Calculations on the Σ19 (116)[1-10] symmetric tilt grain boundary in bcc Ta with r²SCAN yield a minimum Ta-Ta internuclear distance of 2.54 Å.